[r²SCAN] Ta2Nb8Rh (space group C2/m): per-atom electron population of the occupied Ta(5d) states = 4.0, occupied Ta 5d band centre relative to E_F = -1.71 eV, per-atom electron population of the occupied Nb(4d) states = 4.2, occupied Nb 4d band centre relative to E_F = -1.83 eV, per-atom electron population of the occupied Rh(4d) states = 8.1, occupied Rh 4d band centre relative to E_F = -3.20 eV
[r²SCAN] Mg3PtGa3Si2 (space group P-62m): per-atom electron population of the occupied Pt(5d) states = 9.0, occupied Pt 5d band centre relative to E_F = -4.02 eV, per-atom electron population of the occupied Ga(4s) states = 1.2, occupied Ga 4s band centre relative to E_F = -6.95 eV, per-atom electron population of the occupied Ga(4p) states = 2.5, occupied Ga 4p band centre relative to E_F = -4.15 eV
[r²SCAN+rVV10] C3H9N3O2 (space group P212121): per-atom electron population of the occupied N(2p) states = 4.0, nitrogen 2p band centre (filled states only, valence band top at zero) = -4.79 eV
[r²SCAN] Li3CuS2 (space group Ibam): per-atom electron population of the occupied Cu(3d) states = 9.7, copper 3d band centre (filled states only, valence band top at zero) = -1.56 eV, per-atom electron population of the occupied S(3p) states = 5.3, sulfur 3p band centre (filled states only, valence band top at zero) = -2.74 eV
[r²SCAN+U+rVV10] KNiRhBr6 (space group P312): per-atom electron population of the occupied Br(4p) states = 5.4, bromine 4p band centre (filled states only, valence band top at zero) = -2.26 eV
[r²SCAN] La2CoRhGe4 (space group Amm2): per-atom electron population of the occupied La(5d) states = 2.2, occupied La 5d band centre relative to E_F = -2.58 eV, per-atom electron population of the occupied La(4f) states = 0.2, occupied La 4f band centre relative to E_F = -1.68 eV, per-atom electron population of the occupied Co(3d) states = 7.9, occupied Co 3d band centre relative to E_F = -1.67 eV
[r²SCAN] Ni6Be5B (space group Cmmm): per-atom electron population of the occupied Ni(3d) states = 8.8, occupied Ni 3d band centre relative to E_F = -2.76 eV, per-atom electron population of the occupied B(2p) states = 2.6, occupied B 2p band centre relative to E_F = -5.09 eV
[r²SCAN] HfTa4Mn5 (space group P4/mmm): per-atom electron population of the occupied Hf(5d) states = 3.2, occupied Hf 5d band centre relative to E_F = -2.03 eV, per-atom electron population of the occupied Ta(5d) states = 4.0, occupied Ta 5d band centre relative to E_F = -2.54 eV, per-atom electron population of the occupied Mn(3d) states = 6.0, occupied Mn 3d band centre relative to E_F = -1.51 eV
[r²SCAN+U] RaYCuFeO5 (space group P4mm): per-atom electron population of the occupied O(2p) states = 5.2, oxygen 2p band centre (filled states only, valence band top at zero) = -2.49 eV
[r²SCAN] La8PtIn2 (space group C2/m): per-atom electron population of the occupied In(5s) states = 1.1, occupied In 5s band centre relative to E_F = -5.38 eV, per-atom electron population of the occupied In(5p) states = 2.1, occupied In 5p band centre relative to E_F = -1.40 eV
[r²SCAN] BiAm3Ru4O14 (space group R-3m): per-atom electron population of the occupied Am(5f) states = 6.2, occupied Am 5f band centre relative to E_F = -1.17 eV, per-atom electron population of the occupied Ru(4d) states = 5.9, occupied Ru 4d band centre relative to E_F = -3.60 eV, per-atom electron population of the occupied O(2p) states = 4.8, occupied O 2p band centre relative to E_F = -4.71 eV
[r²SCAN] Sr3Zn2O4Cl2 (space group I4/mmm): per-atom electron population of the occupied Zn(3d) states = 9.9, zinc 3d band centre (filled states only, valence band top at zero) = -6.42 eV, per-atom electron population of the occupied O(2p) states = 5.4, oxygen 2p band centre (filled states only, valence band top at zero) = -2.96 eV, per-atom electron population of the occupied Cl(3p) states = 5.7, chlorine 3p band centre (filled states only, valence band top at zero) = -4.54 eV